Calculated properties

Formula, Space group, Method, Result
Zn2FeWO6, P1, r2SCAN+U, ρ_calc 7.11 g/cm3; formation energy ΔEcp relative to the most competing phases 64 meV atom⁻¹
Ga4As4H4ICl3, Pm, r2SCAN+rVV10, bulk elastic modulus 26 GPa